Computed values

Y2Si2O7 (space group P41212), (001) surface by r2SCAN -> ionization energy 5.79 eV
Al1 As1(11-20) (space group P63mc) by r2SCAN+rVV10 -> ionization energy 5.70 eV; vs lab value: Al1 As1 (F-43m): ionisation energy = 6 eV